First-principles data

formula & symmetry & functional & conduction-band effective mass [m0] & experiment \\
\hline
C$_{13}$H$_{13}$NOS & Pc & r2SCAN+rVV10 & 1.90 & - \\
HgIn$_2$Se$_3$S & P1 & r2SCAN+rVV10 & 0.14 & - \\
Si$_5$O(PO$_4$)$_6$ & R$\bar{3}$ & r2SCAN & 0.55 & - \\
B2 KCl & - & r2SCAN+rVV10 & 0.41 & KCl (Fm-3m): electron mass = 0.922 m_e (polaron mass, cyclotron resonance) \\